Simulation summary

formula & symmetry & method & absorption of a small sphere in water (400 to 700 nm) [μm²/μm³] & absorption of a small sphere in water (700 to 1350 nm) [μm²/μm³] \\
\hline
Dy2 Zn17 & R$\bar{3}$m & DFT (r2SCAN) & 8.8 & 4.3 \\